PET-OMat-S (machine-learned potential) run on C2GeNb6Sn (Amm2, orthorhombic) finished: E_form = -0.5 eV/atom
r²SCAN run on Ag3AuPd4V4 (C2, monoclinic) (remark: doubtful: it includes the strain energy of another functional's geometry) finished: E_form = 0.0 eV/atom
r²SCAN+D3(BJ) run on Hg3Zn2Te5 (C2) finished: E_form = -0.3 eV/atom
SevenNet-0 (machine-learned potential) run on AgF6GeTl (P312, trigonal) finished: E_form = -2.0 eV/atom
TM run on AlHfNTi2 (Cmcm, orthorhombic) (remark: doubtful: it includes the strain energy of another functional's geometry) finished: E_form = -1.0 eV/atom
r²SCAN run on NbRb6Se6TaTe2 (Cm, monoclinic) finished: E_form = -1.2 eV/atom
r²SCAN+D3(BJ)-ATM run on Pt3S3Se7V2 (Cm, monoclinic), atomically thin sheet, 1 layer (remark: doubtful: it includes the strain energy of another functional's geometry) finished: E_form = -0.5 eV/atom
MS1 run on LuMn2Ru2ScSi4 (C222, orthorhombic) (remark: doubtful: it includes the strain energy of another functional's geometry) finished: E_form = -0.7 eV/atom